DFT results

| formula | symmetry | case | method | result |
|---|---|---|---|---|
| trigonal ordered TiMoS2.5Te1.5 | P3m1, #156 | [1-100] axis strained uniaxially by +0.75% | rVV10 | lowest optical-branch frequency at the BZ center (negative for an imaginary mode) 13.90 cm⁻¹ |
| cubic SrAlF6 | Fm-3m, #225 | ε_biax = +3.6% in the (001) plane, all other strains zero | PBEsol | lowest optical-branch frequency at the BZ center (negative for an imaginary mode) 65.43 cm⁻¹ |
| monoclinic Sc2InYN4 | C2/m, #12 | - | PET-OMAD-S+D3(BJ) (machine-learned potential) | lowest optical-branch frequency at the BZ center (negative for an imaginary mode) 127.4 cm⁻¹; lattice thermal conductivity at 300 K, averaged over x, y and z 10.28 W m-1 K-1; average lattice thermal conductivity of the isotopically pure crystal at 300 K 10.28 W m-1 K-1 |
| rhombohedral BaPtZnIn | R3m, #160 | [0001] axis strained by +1.5%, remaining dimensions unchanged | PBEsol | lowest optical-branch frequency at the BZ center (negative for an imaginary mode) 59.28 cm⁻¹ |
| Zr2NbC2N | P-3m1 | - | PET-OMAD-S (machine-learned potential) | lowest optical-branch frequency at the BZ center (negative for an imaginary mode) 144.3 cm⁻¹ |
| rhombohedral InGa2B2As5 | R3m, #160 | at p = 1.5 GPa | r2SCAN | lowest optical-branch frequency at the BZ center (negative for an imaginary mode) 37.17 cm⁻¹ |
| tetragonal AgGa3As2Se2 | P-4m2, #115 | - | LDA | lowest optical-branch frequency at the BZ center (negative for an imaginary mode) 34.36 cm⁻¹ |
| rhombohedral Nb2Cr3Mo | R-3m, #166 | biaxially strained by -1% in the (0001) plane | PET-OMat-S (machine-learned potential) | lowest optical-branch frequency at the BZ center (negative for an imaginary mode) 150.7 cm⁻¹ |
| trigonal BaCa2Br6 | P-31m, #162 | [0001] axis strained uniaxially by +2.4% | PET-OMat-S (machine-learned potential) | lowest optical-branch frequency at the BZ center (negative for an imaginary mode) 28.87 cm⁻¹ |
| rhombohedral ordered Ga0.6Al0.4P0.2As0.8 | R3m, #160 | [11-20] axis strained uniaxially by -1.6% | PET-OMat-S+D3(BJ) (machine-learned potential) | lowest optical-branch frequency at the BZ center (negative for an imaginary mode) 42.88 cm⁻¹ |
| monoclinic ordered Hg0.25Zn0.75S0.5Se0.5 | Pm, #6 | [100] axis strained uniaxially by +3% | PBEsol | lowest optical-branch frequency at the BZ center (negative for an imaginary mode) 33.32 cm⁻¹ |
| monoclinic La2CoRh2Ni | C2/m, #12 | [010] axis strained uniaxially by +1.6% | MACE-MPA-0 (machine-learned potential) | lowest optical-branch frequency at the BZ center (negative for an imaginary mode) 71.30 cm⁻¹ |
| orthorhombic BaO3 | Aea2, #41 | at p = 7.5 GPa | optB88-vdW | lowest optical-branch frequency at the BZ center (negative for an imaginary mode) -49.25 cm⁻¹ |
| Pt2Cu2AsPS4 | Cm | at 12 GPa | PBEsol | lowest optical-branch frequency at the BZ center (negative for an imaginary mode) 81.25 cm⁻¹ |
| cubic Ca3MgO | Pm-3m, #221 | - | SevenNet-l3i5 (machine-learned potential) | lowest optical-branch frequency at the BZ center (negative for an imaginary mode) 129.9 cm⁻¹ |
| rhombohedral SnZrCl6 | R-3, #148 | - | HSE06 | lowest optical-branch frequency at the BZ center (negative for an imaginary mode) 27.20 cm⁻¹ |
| rhombohedral Ga7P3As3Sb | R3m, #160 | [0001] axis strained by +2.4%, remaining dimensions unchanged | PBEsol | lowest optical-branch frequency at the BZ center (negative for an imaginary mode) 33.53 cm⁻¹ |
| rhombohedral Ru2Pt3 | R-3m, #166 | biaxially strained by +0.8% in the (0001) plane | PET-OMat-S (machine-learned potential) | lowest optical-branch frequency at the BZ center (negative for an imaginary mode) 51.72 cm⁻¹ |
| PdGeS4 | P2/m | at 2 GPa | rVV10 | lowest optical-branch frequency at the BZ center (negative for an imaginary mode) 118.0 cm⁻¹ |
| alpha′-Ag3In | Pm-3m | +2.25% shear strain between [001] and [110] | HSE06 | lowest optical-branch frequency at the BZ center (negative for an imaginary mode) 90.22 cm⁻¹ |
| CGe7 | P3m1 | - | PET-MAD-S 1.6 (machine-learned potential) | lowest optical-branch frequency at the BZ center (negative for an imaginary mode) 53.51 cm⁻¹ |
| B19 TiAu | - | biaxially strained by +1.5% in the (001) plane | EAM (force field) | lowest optical-branch frequency at the BZ center (negative for an imaginary mode) 51.11 cm⁻¹ |
| LaYMn2Rh2P4 | C222 | - | PBEsol | lowest optical-branch frequency at the BZ center (negative for an imaginary mode) 93.66 cm⁻¹ |
| trigonal ordered Hg0.25Mg0.75Se0.75Te0.25 | P3m1, #156 | biaxially strained by -2.4% in the (11-20) plane | PBEsol | lowest optical-branch frequency at the BZ center (negative for an imaginary mode) 20.06 cm⁻¹ |